According to DFT-r2SCAN, a (1 1 1)-oriented surface of Hg₂Cd (Pnnm, No. 58) has a specific surface energy of 0.36 J m⁻².

According to r²SCAN+rVV10, a (11-20)-oriented surface of LuCuZn₂Te₄ (R3m, No. 160) has a specific surface energy of 0.50 J m⁻².

At the r²SCAN+rVV10 level, the (110) surface of GaAlN2 (I-42d) shows a specific surface energy of 2.50 J m⁻².

At the DFT-r2SCAN level, a (0 1 0)-oriented surface of CuAl₃SiAs₄Te (P1, No. 1) shows a specific surface energy of 0.74 J m⁻².

According to DFT-r2SCAN, a (3 1 -2)-oriented surface of LiLu₂Mg₂AsS₄ (C2/m, No. 12) has a specific surface energy of 0.52 J m⁻².

At the r²SCAN+rVV10 level, a (2 2 1)-oriented surface of (BF₃)(PF₃) (P2₁3, No. 198) (remark: perhaps lowered by a distortion) shows a specific surface energy of 0.04 J m⁻².

At the DFT-r2SCAN level, a (11-28)-oriented surface of YZnGe (P6₃/mmc, No. 194) shows a specific surface energy of 1.30 J m⁻².

At the r²SCAN+rVV10 level, a (1 1 0)-oriented surface of Pd₆TeS₈ (Fm-3m, No. 225) shows a specific surface energy of 0.70 J m⁻².

According to DFT-r2SCAN, a (01-11)-oriented surface of Th₂Zn₁₇ (R-3m, No. 166) has a specific surface energy of 1.29 J m⁻².

According to DFT-r2SCAN, a (0 0 1)-oriented surface of MgGaAlO₄ (Imma, No. 74) (remark: may be polar) has a specific surface energy of 1.74 J m⁻².

According to r²SCAN+rVV10, a (1 1 -2)-oriented surface of Rb₂HgZn₂GeTe₆ (C2/c, No. 15) has a specific surface energy of 0.32 J m⁻².

According to DFT-r2SCAN, a (02-21)-oriented surface of BaSr₃In₆Ga₂Ge₁₅ (R3, No. 146) (remark: may be polar) has a specific surface energy of 0.71 J m⁻².

At the DFT-r2SCAN level, a (1 0 5)-oriented surface of AgCdAuGeTe₄ (I-4, No. 82) shows a specific surface energy of 0.30 J m⁻².

At the r²SCAN+rVV10 level, a (01-13)-oriented surface of PbHgSe₂ (P3m1, No. 156) shows a specific surface energy of 0.40 J m⁻².

According to r²SCAN+rVV10, a (10-13)-oriented surface of TiNiSb (P6₃mc, No. 186) (no spin) has a specific surface energy of 1.61 J m⁻².

At the r²SCAN+rVV10 level, a (1 0 1)-oriented surface of Cd₂ZnTe₃ (P4₂/mmc, No. 131) shows a specific surface energy of 0.20 J m⁻².

At the DFT-r2SCAN level, the (10-17) surface of CrB2 (R-3m) shows a specific surface energy of 2.74 J m⁻².

According to DFT-r2SCAN, the (20-1) surface of Ga4NbO8 (C2/m) has a specific surface energy of 0.96 J m⁻².

At the DFT-r2SCAN level, a (1 0 0)-oriented surface of TiW₃N₄ (Pm-3m, No. 221) (remark: perhaps lowered by a distortion) shows a specific surface energy of 0.39 J m⁻².

According to r²SCAN+rVV10, a (0 1 1)-oriented surface of ZrI₃ (Pmmn, No. 59) has a specific surface energy of 0.12 J m⁻².

At the DFT-r2SCAN level, a (0 1 0)-oriented surface of HfSnO₄ (Cmmm, No. 65) shows a specific surface energy of 1.40 J m⁻².

At the DFT-r2SCAN level, the (331) surface of ErIrBe4 (F-43m) (remark: may be polar) shows a specific surface energy of 2.12 J m⁻².

At the DFT-r2SCAN level, a (0 0 1)-oriented surface of TaPt₃ (Pmmn, No. 59) shows a specific surface energy of 1.95 J m⁻².

At the DFT-r2SCAN level, a (1 0 1)-oriented surface of MgTiNi₂Bi₂ (I-42d, No. 122) (no spin) (remark: may be polar) shows a specific surface energy of 1.26 J m⁻².